Computed values

PET-MAD-S 1.6 (machine-learned potential) gives Pd1 Te2 [P-3m1] (at 1 GPa) an enthalpy relative to the pyrite structure of -58.72 meV/atom.